- amorphous SiO₂ surface with 4.1 OH groups per nm², band of the bend of OH bonded to Si (one mode per cell) at the reacting site before the step O-H* + (O)2HfCl2* → (O)3HfCl* + HCl (earlier: HfCl4 binds at O-H and loses Cl as HCl, then the grafted group loses Cl as HCl to another O-H), 1.5 nm² surface cell: r2SCAN+rVV10 (remark: one small patch, and a learned potential made the glass) contribution of the assigned motion to the band 77 %